First-principles data

Task: estimate the HSE06 result for N on O's site in amorphous In-Ga-Zn oxide (In:Ga:Zn = 5:1:6) (at an O site originally bonded to Ga at 1.83 Å, Zn at 1.90 Å, In at 2.20 Å, Fermi level at the conduction band minimum, against ½N2 and ½O2) (remark: a learned potential made the glass; not checked against measurements, and a related check on crystals missed; a single hole may be bound too weakly; one site in one model).
Answer: ΔEf (charge 0) 4.35 eV